First-principles data

Calculations on an O atom (neighbours Ga at 1.82 Å (which has 4 O), Ga at 1.89 Å (5 O), Zn at 2.02 Å (4 O); 2.53 Å from the defect) at an O vacancy holding one H (charge +1; as H on metal; the missing O was bonded to 2 Ga and 1 Zn; nearest metals Ga at 1.8 Å, Ga at 2.2 Å, Zn at 2.4 Å, Ga at 2.9 Å and Ga at 3.1 Å) in non-crystalline Ga-Zn oxide of metal composition Ga:Zn = 5:1 with r2SCAN ΔSCF (remark: not checked against measurements; a learned potential made the glass; without the cell's charged background, about 0.2 eV higher per unit of positive charge) yield an O 1s chemical shift in binding energy, referenced to the average of all O sites in the defect-free film of -0.12 eV.

Calculations on an O atom (bonded to 1 Si at 1.69 Å and 2 Hf at 2.08 to 2.31 Å; 2.5 Å from the defect's centre; 0.2 Å into the amorphous SiO2 from the SiO2/HfO2 interface nearest the channel's upper face) at an O vacancy (charge 0; 2.1 Å into the amorphous SiO2 from the SiO2/HfO2 interface nearest the channel's upper face) in a stack of HfO2/SiO2 on Si(001) with PBEsol ΔSCF on HSE06 geometries (remark: atoms' shifts narrowly missed their lab check; one small model of the interface) yield a ΔE_B(O 1s) relative to the average inside the defect-free amorphous SiO2 on the upper channel surface of -0.51 eV, an initial-state effect on the O 1s core-level shift relative to the mean O 1s line of pristine amorphous SiO2 on the channel's upper face of 0.33 eV and a ΔE_FS(O 1s) relative to the mean line in defect-free amorphous SiO2 on the channel's upper face of -0.84 eV.

With r2SCAN ΔSCF on r2SCAN+rVV10 geometries, we obtain for an O atom (in a molecule with no bond to the surface; bonded to H and C; accepting 2 H bonds from O, donating an H bond to O) of intact adsorbed tBuOH on am-SiO2 with a surface OH concentration of 4.1 per nm² (coverage 0.69 × 10¹⁴ cm⁻²) (remark: not checked against measurements; one small patch, and a learned potential made the glass; the surface is metastable, as it has a lower form) a core-level O 1s binding-energy shift (relative to O bonded to H and C in gaseous tBuOH) of 0.44 eV, an initial-state part of the O 1s shift (relative to O bonded to H and C in gaseous tBuOH) of 1.69 eV and a final-state (screening) part of the O 1s shift (relative to O bonded to H and C in gaseous tBuOH) of -1.25 eV.

With LAK ΔSCF on r2SCAN geometries, we obtain for an O atom (neighbours Ga at 1.79 Å (which has 4 O), Ga at 1.95 Å (4 O), Zn at 1.99 Å (4 O); 2.53 Å from the defect) at an O vacancy holding one H (charge -1; as H on metal; the missing O was bonded to 3 Ga; nearest metals Ga at 1.5 Å, Ga at 2.0 Å, Zn at 2.7 Å, Ga at 2.8 Å and Zn at 3.4 Å) in non-crystalline Ga-Zn oxide of metal composition Ga:Zn = 2:1 (remark: not checked against measurements; a learned potential made the glass; metals trap two of the electrons; without the cell's charged background, about 0.2 eV higher per unit of positive charge) an O 1s chemical shift in binding energy, referenced to the average of all O sites in the defect-free film of -0.74 eV.

With r2SCAN ΔSCF on r2SCAN+rVV10 geometries, we obtain for an O atom (bonded to C; one of 3 alike) of intact adsorbed Cr(CO)6 on Mo(110) (clean surface) (coverage 0.89 × 10¹⁴ cm⁻²) (remark: not checked against measurements; a charge-transfer final state, so the main line may lie higher) a ΔBE(O 1s) vs. O bonded to C in Cr(CO)6(g) (adsorbate-free surface work function Φ added) of -2.51 eV and an electronic relaxation part of the work-function-corrected oxygen 1s XPS shift vs. O attached to C in Cr(CO)6 vapour (Φ of the adsorbate-free surface added) of -2.27 eV.

With r2SCAN ΔSCF on r2SCAN+rVV10 geometries, we obtain for an O atom (in C4CrO4; bonded to C, and to Ir of the surface) of reacted Cr(CO)6 (split into C4CrO4 (on Ir), CO2 (with O from the slab, with no bond to the surface) and CO (on Ir)) on 0.25 ML O(fcc)/Ir(111)-(2×2) (coverage 0.98 × 10¹⁴ cm⁻²) (remark: not checked against measurements; other products may be lower) a ΔBE(O 1s) vs. O bonded to C in Cr(CO)6(g) (adsorbate-free surface work function Φ added) of -2.79 eV, an O 1s BE shift, initial-state part (adsorbate-free surface WF added, reference: O bonded to C in gas-phase Cr(CO)6) of 0.10 eV and an electronic relaxation part of the work-function-corrected oxygen 1s XPS shift vs. O attached to C in Cr(CO)6 vapour (Φ of the adsorbate-free surface added) of -2.89 eV.

With HSE06 ΔSCF on r2SCAN geometries, we obtain for an O atom (of a hydroxyl; neighbours Zn at 1.93 Å (which has 5 O), In at 2.10 Å (6 O); H at 0.973 Å; 0.97 Å from the defect) at interstitial H (charge +1; as a hydroxyl; nearest metals Zn at 2.6 Å, Ga at 2.8 Å, In at 2.8 Å, In at 2.8 Å and Ga at 2.9 Å) in amorphous mixed oxide of indium, gallium and zinc in the atomic proportions 2:1:3 (remark: a learned potential made the glass; includes a lasting rearrangement of the glass; without the cell's charged background, about 0.2 eV higher per unit of positive charge) an O 1s chemical shift in binding energy, referenced to the average of all O sites in the defect-free film of 0.51 eV.

Calculations on Al on Y's site next to interstitial O in cubic Y2O3 [Ia-3] (charge +2, on the Y site with 6 O at 2.25 to 2.33 Å, atom: O with 2 O at 1.46 to 1.47 Å and 1 Al at 1.93 Å, part of the defect) with PBEsol ΔSCF on r2SCAN geometries (remark: such values missed their lab check; less sure, as charge may have moved towards the hole) yield an O 1s BE shift vs. pristine crystal of 6.26 eV.